First-principles data

YbHg (Pm-3m), (110) surface, 15.6 Å film
functional: DFT-HSE06
remark: doubtful: it includes the strain energy of another functional's geometry
surface energy: 0.70 J/m^2

Ca2InGaPN (Imm2)
functional: DFT-r2SCAN
V/N: 21.1 A^3/atom

Ti3Cu (P4/mmm), (110) surface plane, d_slab = 6.1 Å
functional: DFT-r2SCAN
mean nearest-neighbor separation: 2.639 Å
vertical distance between the film's topmost and bottommost nuclei: 4.003 Å
min. internuclear distance: 2.550 Å

InSn5, (010) film, about 14 Å thick ({110} on the underlying tetragonal axes), with Si for the outermost Sn
functional: AM05
mean density of states in a window of roughly ±0.2 eV centred on E_F: 0.462 states/eV per atom